DFT results

[r2SCAN+rVV10] hydroxylated bixbyite Y2O3(111) with 3.1 bridging OH/nm², reaction O-H* + AlMe3 → O-AlMe2* + CH4 (first ligand exchange), 1.94 nm² surface cell (remark: this method missed its lab check on barriers; a lower path may exist): ΔE‡ (from the adsorbed state) = 1.41 eV, saddle-point energy relative to the separated reactants = -1.38 eV, activation energy of the reverse reaction starting from the adsorbed products = 0.86 eV
[r2SCAN+rVV10] a free-standing (100) film of 6 cation layers cut from polar orthorhombic (Pca21) HfO2, polar axis c, 1×2 cell, bare, doped with 2 Lu for Hf and 1 O vacancy per 51 Å² cell, dopants in the second cation layer (remark: not checked against measurements): effective coordination number averaged over Lu sites = 5.7, average Lu bond length = 2.171 Å, average net Bader charge per Lu atom = 2.10 e, nearest-neighbor Lu–Lu distance = 3.69 Å, shortest Lu–vacancy distance d(Lu–V_O) = 2.06 Å, average change in host bond vectors far from the dopant sites = 0.02 Å